At the HSE06 level, tetragonal Hf2O8VY (space group I-42m, No. 121) shows a calculated least direct gap of 4.02 eV.